Simulation summary

Q: What does HSE06 hybrid DFT give for CdBiS2Cl [C2/m]?
A: The lattice constant a is 12.96 Å, the lattice constant b is 3.978 Å, the lattice constant c is 9.527 Å, the density is 5.694 g/cm³, the mean distance to the nearest neighbour is 2.618 Å and the β of the conventional cell is 90.13 °.

Task: estimate the vdW-DF2 result for Fe2CoNi4 [I4/mmm].
Answer: density of states within about 0.4 eV of the Fermi level 1.446 states/eV per atom, spin polarisation near the Fermi level -22.64 % and largest spin moment on one atom 2.201 μB

Q: What does HSE06 hybrid DFT give for the (010) surface of Hg5SeTe4 [Cm] (4.6 Å film)?
A: The electron affinity is 3.59 eV.

Q: What does rMS-RPBEl give for ordered FeSi0.25Ge0.75 [Im-3m]?
A: The volume is 11.4 Å³/atom.

Task: estimate the r2SCAN meta-GGA result for MgAuCu2 [P4/mmm].
Answer: density of states within about 0.4 eV of the Fermi level 0.302 states/eV per atom

Q: What does r2SCAN meta-GGA give for the (100) surface of ScNiC2 [P4/nmm] (5.0 Å film)?
A: The surface energy is 2.21 J/m2.

Q: What does OFR2 give for Pt substituting for Pd in BaPdZn2 [Cmcm] (1 in 8) (remark: doubtful: it includes the strain energy of another functional's geometry)?
A: The substitution energy is -0.45 eV.

Q: What does r2SCAN meta-GGA give for orthorhombic BaGe2?
A: The lattice constant a is 9.173 Å, the lattice constant b is 6.849 Å and the lattice constant c is 11.70 Å.